Simulation summary

Mo$_2$S$_3$Te (#164)
functional: HSE12
calculated largest E$_g$ near the Fermi energy: 0.824 eV
calculated energy gap between occupied and unoccupied states: 0.824 eV

SnGa$_2$MgAs$_4$ (#121)
functional: r²SCAN+D3(BJ)
calculated largest E$_g$ near the Fermi energy: 0.773 eV
calculated energy gap between occupied and unoccupied states: 0.773 eV

AlInN$_2$ (#31), V$_{\mathrm{In}}^{0}$ center (site 1 of 2), cell size N$_{atoms}$ = 32
functional: DSH
calculated largest E$_g$ near the Fermi energy: 1.444 eV
calculated energy gap between occupied and unoccupied states: 1.444 eV
total spin magnetic moment of the cell: 3 μB
maximum local spin moment: 0.591 μB
measured: Al0.5In0.5N (alloy, wurtzite, P63mc): optical gap = 2.56 eV (film, sputtered on sapphire, degenerate n-type 10^20-10^21 cm-3, Burstein-Moss shifted)

NbTaAg$_6$S$_8$ (#115)
functional: HSE06
calculated largest E$_g$ near the Fermi energy: 2.620 eV
calculated energy gap between occupied and unoccupied states: 2.620 eV

Al$_3$Sc$_4$N$_7$ (#8), V$_{\mathrm{Al}}^{0}$ center (site 1 of 3), cell size N$_{atoms}$ = 42
functional: r²SCAN
remark: doubtful: the moment doesn't fit the electron count, so bands are partly filled on this k-mesh
calculated largest E$_g$ near the Fermi energy: 1.000 eV
calculated energy gap between occupied and unoccupied states: 0.000 eV

Ga4NP3 (Cm), Si substituting for P (site 6 of 6), 1 in 12
functional: r²SCAN+D4
calculated largest E$_g$ near the Fermi energy: 0.348 eV
calculated energy gap between occupied and unoccupied states: 0.000 eV

SnPb$_2$Mg$_2$S$_5$ (#160), P$_{\mathrm{S}}$ center (site 1 of 5), substituted fraction x = 1/15
functional: mBEEF
calculated largest E$_g$ near the Fermi energy: 0.695 eV
calculated energy gap between occupied and unoccupied states: 0.000 eV

AgLaSeTe (#14)
functional: B3PW91
calculated largest E$_g$ near the Fermi energy: 1.659 eV
calculated energy gap between occupied and unoccupied states: 1.659 eV

hafnium triselenide, V$_{\mathrm{Hf}}^{0}$ center in a sheet, cell size N$_{atoms}$ = 32
functional: HSE06
remark: doubtful
calculated largest E$_g$ near the Fermi energy: 0.416 eV

Pt$_2$SnHfS$_8$ (#1), Cu$_{\mathrm{i}}^{0}$ center, cell size N$_{atoms}$ = 24
functional: HSE06+D3(BJ)
calculated largest E$_g$ near the Fermi energy: 1.383 eV
calculated energy gap between occupied and unoccupied states: 0.000 eV

ZrBaAs$_2$O$_8$ (#147), Sn$_{\mathrm{As}}$ center, substituted fraction x = 1/6
functional: HSE06
remark: doubtful
calculated largest E$_g$ near the Fermi energy: 2.951 eV

strontium tungsten oxide (#15)
functional: HSE06
remark: doubtful: the cell isn't fully relaxed
calculated largest E$_g$ near the Fermi energy: 6.169 eV
calculated energy gap between occupied and unoccupied states: 6.169 eV

hafnium tungstate (#164), Ta$_{\mathrm{W}}$ center, substituted fraction x = 1/6
functional: DD-r²SCANH
remark: doubtful: the run may have ended in a false, metastable or unconverged electronic or spin state
calculated largest E$_g$ near the Fermi energy: 5.125 eV
calculated energy gap between occupied and unoccupied states: 0.000 eV

Sn$_4$Sr$_4$O$_{11}$ (#6), Pb$_{\mathrm{Sn}}$ center (5-fold site), 12.5% Pb substitution
functional: LDA
calculated largest E$_g$ near the Fermi energy: 0.887 eV
calculated energy gap between occupied and unoccupied states: 0.887 eV

wurtzite AlN (P63mc), Bi substituting for Al, 1 in 36
functional: LDA
calculated largest E$_g$ near the Fermi energy: 2.262 eV
calculated energy gap between occupied and unoccupied states: 2.262 eV
measured: undoped AlN (wurtzite, P63mc): band gap = 6.2 eV (298 K)

tetragonal potassium metaniobate, Ru$_{\mathrm{Nb}}$ center, substituted fraction x = 1/8
functional: HSE06
calculated largest E$_g$ near the Fermi energy: 2.072 eV
calculated energy gap between occupied and unoccupied states: 2.072 eV
total spin magnetic moment of the cell: 3 μB
maximum local spin moment: 1.983 μB

HfSnSi$_2$O$_7$ (#5)
functional: r²SCAN0
calculated largest E$_g$ near the Fermi energy: 5.105 eV
calculated energy gap between occupied and unoccupied states: 5.105 eV

W$_2$Se$_3$Te (#1), Bi$_{\mathrm{Se}}$ center (site 5 of 6), substituted fraction x = 1/12
functional: HSE06+D3(BJ)
calculated largest E$_g$ near the Fermi energy: 0.576 eV
calculated energy gap between occupied and unoccupied states: 0.000 eV

CdZn4Se2Te3 (Cm)
functional: r²SCAN
calculated largest E$_g$ near the Fermi energy: 1.337 eV
calculated energy gap between occupied and unoccupied states: 1.337 eV

GaSc$_6$N$_7$ (#139), P$_{\mathrm{N}}$ center (site 3 of 4), 7.14% P substitution
functional: HISS+SOC
remark: doubtful: the cell isn't fully relaxed
calculated largest E$_g$ near the Fermi energy: 0.523 eV
calculated energy gap between occupied and unoccupied states: 0.523 eV

double perovskite RuLa$_2$NaO$_6$, Ba$_{\mathrm{La}}$ center, substituted fraction x = 1/8
functional: PBEsol
remark: not the ground state
calculated largest E$_g$ near the Fermi energy: 0.271 eV
calculated energy gap between occupied and unoccupied states: 0.000 eV

La2W2O9 (P-1), Bi substituting for W (5-fold site), 1 in 4
functional: r²SCAN+D3(BJ)
remark: doubtful
calculated largest E$_g$ near the Fermi energy: 1.481 eV

GaCdNO (#29)
functional: HSE06
calculated largest E$_g$ near the Fermi energy: 1.672 eV
calculated energy gap between occupied and unoccupied states: 1.672 eV

Fr2PdBr6 (Fm-3m), Co substituting for Pd, 1 in 4
functional: DD-r²SCANH
calculated largest E$_g$ near the Fermi energy: 1.199 eV
calculated energy gap between occupied and unoccupied states: 1.121 eV
total spin magnetic moment of the cell: 1 μB